Simulation summary

crystal & symmetry & theory & remark & average volume per atom [Å³ per atom] \\
\hline
Ca$_6$Cu$_6$As$_3$PSb$_2$ & P-6 & PET-OMAD-S (machine-learned potential) & - & 18.9 \\
Ti$_4$Co$_{16}$Cu$_3$Ni intermetallic & P-43m & r2SCAN & doubtful & 11.9 \\